Calculated properties

formula & symmetry & case & theory & remark & result & expt. \\
\hline
ZnSiO3 (zinc metasilicate) & P-1 & - & DFT (r2SCAN) & - & min. optical phonon freq. at Γ (imag. as negative) 74.85 cm-1; mean high-frequency relative permittivity 2.816; direction-averaged n(0) 1.678 & ZnSiO3 (amorphous): refractive index = 1.65 (at 589 nm) \\
CsKAg2O4 & C2 & -3% biaxial strain in the (001) plane & DFT (PBEsol) & - & cell volume per atom 21.3 Å³/atom & - \\
Cd3ZnTe4 & I-42m & - & DFT (PBEsol) & - & cell volume per atom 32.5 Å³/atom & - \\
CrNi4 & I4/m & - & MEAM (force field) & - & bulk modulus K 187 GPa & - \\
Ta3NbV4Al4 & Pmm2 & - & DFT (r2SCAN) & - & density 8.502 g/cm^3; average nearest-neighbor distance ⟨dNN⟩ 2.651 Å; cell parameter a 4.959 Å; cell parameter along the b axis 5.095 Å; unit-cell edge length c 7.324 Å; average bond length from Ta to its 16 closest atoms 3.009 Å & - \\
LaNiZnAl & R3m & - & PET-OMat-S (machine-learned potential) & - & C44 28.31 GPa; polycrystalline Poisson's ratio ν (Hill average) 0.322; vL (polycrystal) 4.269 km/s; S-wave velocity of the polycrystalline material 2.188 km/s; Debye temperature ΘD from the average sound velocity 268.6 K & - \\
PbCrS2 & R-3m & - & DFT (LDA) & - & density of states within about 0.2 eV of the Fermi energy 0.555 states/eV per atom; average electron speed at the Fermi level 3.680 10⁵ m/s; DOS spin polarization near EF 79.99 %; maximum local spin moment 2.773 Bohr magnetons & - \\
BaCaF2 & R-3m & +0.8% uniaxial strain along [11-20] & SevenNet-l3i5+D3(BJ) (machine-learned potential) & without LO-TO splitting & highest Γ-point phonon frequency 320 cm-1 & - \\
chalcopyrite cadmium tin diarsenide & - & +2% [110] uniaxial strain & DFT (r2SCAN) & - & cell volume per atom 28.6 Å³/atom & - \\
SnCu4Mg & F-43m & biaxially strained by +2% in the (001) plane & HSEsol & - & calculated electronic band gap 0.00 eV & - \\
TiGa2CaO6 & R3 & - & AM05 & - & calculated electronic band gap 3.20 eV & - \\
ordered Hf0.8Ti0.2S1.2Se0.8 & P3m1 & under uniaxial strain of +1% in the [1-100] direction, other dimensions fixed & HLE17 & - & calculated smallest valence-to-conduction band gap at the same k-point 0.479 eV & - \\
WCoF6 & R-3 & - & optB88-vdW & doubtful: it includes the strain energy of another functional's geometry & ΔEf -2.28 eV per atom & - \\
Ta5W4 & P-3m1 & - & DFT (r2SCAN) & - & density of states within about 0.2 eV of the Fermi energy 0.801 states/eV per atom & - \\
PtNi2Pb & I-4m2 & - & DFT (LDA) & - & cell volume per atom 14.2 Å³/atom & - \\
RbLiCdO2 & P3m1 & - & hybrid DFT (HSE06) & - & calculated smallest valence-to-conduction band gap at the same k-point 2.510 eV & - \\
SrIn2I4 & C2/m & at 1 GPa & DFT (PBEsol) & - & static relative permittivity 14.5 & - \\
Co3V2 & I4/mmm & at p = 16 GPa & r2SCAN+rVV10 & - & net spin moment 0.43 Bohr magnetons per atom & - \\
Mg2LaZnHg & Cmcm & - & vdW-DF3-opt2 & - & cell volume per atom 23.8 Å³/atom & - \\
MoSiGe & P3212 & at 9 GPa & DFT (r2SCAN) & - & cell volume per atom 13.6 Å³/atom & - \\
Ta3MoAl2C2 & P3m1 & - & DFT (r2SCAN) & - & calculated electronic band gap 0.00 eV & - \\
B3 beryllium telluride & - & +1.5% shear, axes [110] and [001] & DFT (PBEsol) & - & min. optical phonon freq. at Γ (imag. as negative) 468.3 cm-1 & - \\
V4NbZr3Ge4 & I4mm & - & DFT (LDA) & doubtful: it includes the strain energy of another functional's geometry & ΔEf -0.66 eV per atom & - \\
AlCuPdIr & F-43m & under uniaxial strain of +1% in the [110] direction, other dimensions fixed & LAK & - & density of states within about 0.2 eV of the Fermi energy 0.358 states/eV per atom; average electron speed at the Fermi level 5.773 10⁵ m/s & - \\